First-principles data

Task: estimate the PBEsol result for a 1.5 × 10¹⁶ cm⁻³ doped, 1.4 µm thick GaP layer.
Answer: formation energy relative to the binaries 0.0 meV per atom

Task: estimate the PBEsol result for 3C-AlGaN2 (20 µm thick, doping 6e15 cm⁻³).
Answer: formation energy relative to the binaries 16.0 meV per atom

Task: estimate the PBEsol result for a doped GaAs layer (d = 1.1 µm, N = 1·10¹⁵ cm⁻³).
Answer: formation energy relative to the binaries 0.0 meV per atom

Task: estimate the PBEsol result for a doped AlGa3As2P2 layer (d = 1.6 µm, N = 1·10¹⁵ cm⁻³).
Answer: formation energy relative to the binaries 17.3 meV per atom

Task: estimate the PBEsol result for 2H-Al3GaN4 (thickness 20 µm, doping 4e15 cm⁻³).
Answer: formation energy relative to the binaries 4.5 meV per atom

Q: What does PBEsol give for a doped Ga2AsP layer (d = 1.4 µm, N = 1·10¹⁵ cm⁻³)?
A: The formation energy relative to the binaries is 8.4 meV per atom.

Q: What does PBEsol give for a doped Ga4AsP3 layer (d = 0.8 µm, N = 1·10¹⁵ cm⁻³)?
A: The formation energy relative to the binaries is 6.5 meV per atom.

Q: What does PBEsol give for −2%-strained Ga3InAs3Sb?
A: The formation energy relative to the binaries is 53.1 meV per atom.